First-principles data

r²SCAN+rVV10 run on Ni2Sb2Te5 [P-3m1] finished: density = 7.26 g/cm3, E_compound − E_competing phases = 61 meV/atom, cohesion energy = 3.25 eV/atom, DOS at EF = 0.43 per eV per atom
r²SCAN+rVV10 run on ZrMo2O7 [P21/c, #14] finished: density = 5.60 g/cm3, E_compound − E_competing phases = 40 meV/atom, cohesion energy = 6.38 eV/atom, DOS at EF = 0.19 per eV per atom
DFT (r2SCAN) run on VZn2 [I4/mmm, #139] finished: density = 7.28 g/cm3, cohesion energy = 2.66 eV/atom, DOS at EF = 0.309 per eV per atom
r²SCAN+rVV10 run on TiP3N6 [C2/c] finished: density = 3.57 g/cm3, E_compound − E_competing phases = 91 meV/atom, cohesion energy = 5.15 eV/atom
r²SCAN+rVV10 run on K2OsNbO6 [Fm-3m, #225] finished: density = 6.24 g/cm3, cohesion energy = 5.62 eV/atom, DOS at EF = 0.092 per eV per atom
r²SCAN+rVV10 run on YReNSeF2 [P1, #1] finished: density = 6.89 g/cm3, E_compound − E_competing phases = 336 meV/atom, cohesion energy = 5.68 eV/atom
r²SCAN+U run on YTi2O5 [Pmn21, #31] finished: density = 4.30 g/cm3, E_compound − E_competing phases = 71 meV/atom
r²SCAN+rVV10 run on HgMoS2 [R3m] finished: density = 7.45 g/cm3, E_compound − E_competing phases = 23 meV/atom, cohesion energy = 3.95 eV/atom